With r²SCAN ΔSCF on r²SCAN+rVV10 geometries, we obtain for a surface O atom (bonded to Si, and to Si of the adsorbate; 0.4 Å below the adsorbate-free surface's top heavy atom) beside the adsorbed product of the step O-SiCl3* + H2O → O-SiCl2(OH)* + HCl (earlier: SiCl4 binds at O-H and loses Cl as HCl) on hydroxylated α-cristobalite SiO2(101) (single silanols, 4.9 OH/nm²) (adsorbed at an areal density of 0.61/nm²) (remark: its lab check passed, but had no case like this; the product may have lower forms) an O 1s binding energy (referenced to the vacuum level of the adsorbate-free surface, calibrated to one measured line) of 538.18 eV, an O 1s core-level shift with respect to the substrate line of 0.20 eV, an O 1s CLS in the initial-state approximation, relative to the substrate peak of 0.22 eV and an O 1s final-state shift vs. the substrate line of -0.02 eV.